DFT results

When the Ni–Sn pair (neutral atoms, isolated) (unrestricted formalism, lowest electronic state obtained) is calculated with scalar-relativistic r2SCAN (remark: spin-contaminated, so the true ground state's may differ), the net number of unpaired spins (2.2 Å apart) is 0.00.
We ran scalar-relativistic Hartree-Fock on the Li–Y pair (neutral atoms, isolated) (unrestricted formalism, lowest electronic state obtained) (remark: unlike r2SCAN's) and found that its net number of unpaired spins (0.45 Å apart) is 4.
When an isolated pair of neutral Be and Ne atoms (lowest electronic state found, spin-unrestricted) is calculated with scalar-relativistic ωB97M-V (remark: unlike r2SCAN's), the net number of unpaired spins (0.2 Å apart) is 0.00, the net number of unpaired spins (0.25 Å apart) is 0.00, the net number of unpaired spins (0.3 Å apart) is 0.00 and the net number of unpaired spins (0.35 Å apart) is 0.00.
We ran scalar-relativistic Hartree-Fock on an isolated pair of neutral Mg and Ba atoms (lowest electronic state found, spin-unrestricted) (remark: unlike r2SCAN's) and found that its net number of unpaired spins (0.45 Å apart) is 4, its net number of unpaired spins (0.5 Å apart) is 4, its net number of unpaired spins (1.1 Å apart) is 4, its net number of unpaired spins (1.2 Å apart) is 4, its net number of unpaired spins (1.3 Å apart) is 4 and its net number of unpaired spins (2.6 Å apart) is 0.00.